Calculated properties

compound  space group  theory  atomic volume [Å3/atom]
Al5BN6  R3  PET-MAD-S 1.6+D3(BJ) (machine-learned potential)  9.5